{"compound": "N₂OZr₈", "space_group": "No. 12", "method": "r²SCAN", "N_4d(E_F) of Zr in states/(eV·Zr atom)": 0.69, "N_2p(E_F) of O in states/(eV·O atom)": 0.046, "N_2p(E_F) of N in states/(eV·N atom)": 0.047}
{"compound": "La2Cu15Ag2", "space_group": "R-3m", "method": "r²SCAN", "N_5d(E_F) of La in states/(eV·La atom)": 1.46, "N_4f(E_F) of La in states/(eV·La atom)": 0.085, "N_3d(E_F) of Cu in states/(eV·Cu atom)": 0.14, "N_4d(E_F) of Ag in states/(eV·Ag atom)": 0.061}
{"compound": "NiPd₉Pt₂", "space_group": "No. 123", "method": "r²SCAN", "N_3d(E_F) of Ni in states/(eV·Ni atom)": 1.82, "N_4d(E_F) of Pd in states/(eV·Pd atom)": 1.10, "N_5d(E_F) of Pt in states/(eV·Pt atom)": 1.21}
{"compound": "AgPdSb₂Sr", "space_group": "No. 119", "method": "r²SCAN+rVV10", "N_4d(E_F) of Sr in states/(eV·Sr atom)": 0.17, "N_4d(E_F) of Pd in states/(eV·Pd atom)": 0.23, "N_4d(E_F) of Ag in states/(eV·Ag atom)": 0.051, "N_5s(E_F) of Sb in states/(eV·Sb atom)": 0.027, "N_5p(E_F) of Sb in states/(eV·Sb atom)": 0.31}